DFT results

La₂GdYO₆ (No. 6) by r²SCAN → largest atomic magnetic moment 6.84 Bohr magnetons, J_s 0.00 T, energy of the lowest non-ferromagnetic order relative to the ferromagnetic state -0.9 meV per magnetic atom
Zr6Au2O (Fm-3m) by r²SCAN (remark: the magnetic order is undecided) → largest atomic magnetic moment 0.12 Bohr magnetons, J_s 0.13 T, magnitude of the spin polarization at the Fermi level 9 %, energy of the lowest non-ferromagnetic order relative to the ferromagnetic state 3 meV per magnetic atom
U₂NiC₂ (No. 139) by r²SCAN → largest atomic magnetic moment 1.09 Bohr magnetons, J_s 0.00 T, magnitude of the spin polarization at the Fermi level 0.0 %, energy of the lowest non-ferromagnetic order relative to the ferromagnetic state -21 meV per magnetic atom
MnICl (Pmmn) by r2SCAN+rVV10 → largest atomic magnetic moment 4.31 Bohr magnetons, J_s 0.00 T, energy of the lowest non-ferromagnetic order relative to the ferromagnetic state -26 meV per magnetic atom
Cr₅Ge₃ (No. 140) by r²SCAN → largest atomic magnetic moment 3.04 Bohr magnetons, J_s 0.00 T, magnitude of the spin polarization at the Fermi level 0.0 %
Rh₃Te (No. 139) by r²SCAN (remark: the magnetic order is undecided) → largest atomic magnetic moment 0.61 Bohr magnetons, J_s 0.11 T, magnitude of the spin polarization at the Fermi level 25 %, energy of the lowest non-ferromagnetic order relative to the ferromagnetic state -1 meV per magnetic atom
MgVO3 (Cmcm) by r2SCAN+U (remark: the magnetic order is undecided) → largest atomic magnetic moment 0.72 Bohr magnetons, J_s 0.00 T, energy of the lowest non-ferromagnetic order relative to the ferromagnetic state 0.0 meV per magnetic atom
Pa₂Sb (No. 139) by r²SCAN → largest atomic magnetic moment 0.75 Bohr magnetons, J_s 0.22 T, magnitude of the spin polarization at the Fermi level 7 %, energy of the lowest non-ferromagnetic order relative to the ferromagnetic state 14 meV per magnetic atom
Pr₂ScPt₂ (No. 12) by r²SCAN (remark: 4f moments left out) → largest atomic magnetic moment 0.07 Bohr magnetons, J_s 0.03 T, magnitude of the spin polarization at the Fermi level 5 %
Y2Ti5AlSi2 (I4/mmm) by r²SCAN → largest atomic magnetic moment 0.61 Bohr magnetons, J_s 0.05 T, magnitude of the spin polarization at the Fermi level 30 %
Ba4Y3Pb4 (P-42m) by GGA-PBE → largest atomic magnetic moment 0.15 Bohr magnetons, J_s 0.02 T, magnitude of the spin polarization at the Fermi level 78 %, energy of the lowest non-ferromagnetic order relative to the ferromagnetic state 8 meV per magnetic atom
Ca₂NiMnO₆ (No. 146) by r2SCAN+U (remark: the magnetic order is undecided) → largest atomic magnetic moment 2.63 Bohr magnetons, J_s 0.31 T, energy of the lowest non-ferromagnetic order relative to the ferromagnetic state 0.0 meV per magnetic atom
PaAu₂In (No. 225) by r²SCAN → largest atomic magnetic moment 0.67 Bohr magnetons, J_s 0.00 T, magnitude of the spin polarization at the Fermi level 0.0 %, energy of the lowest non-ferromagnetic order relative to the ferromagnetic state -15 meV per magnetic atom
Gd₅Pt₃ (No. 193) by r²SCAN → largest atomic magnetic moment 7.24 Bohr magnetons, J_s 2.23 T, magnitude of the spin polarization at the Fermi level 31 %, energy of the lowest non-ferromagnetic order relative to the ferromagnetic state 6 meV per magnetic atom
Ni₆InSb (No. 123) by r²SCAN (remark: the magnetic order is undecided) → largest atomic magnetic moment 0.31 Bohr magnetons, J_s 0.06 T, magnitude of the spin polarization at the Fermi level 51 %, energy of the lowest non-ferromagnetic order relative to the ferromagnetic state 0.0 meV per magnetic atom
NaGdCu2P2 (P-3m1) by r²SCAN (remark: the magnetic order is undecided) → largest atomic magnetic moment 7.02 Bohr magnetons, J_s 0.75 T, magnitude of the spin polarization at the Fermi level 32 %, energy of the lowest non-ferromagnetic order relative to the ferromagnetic state 1 meV per magnetic atom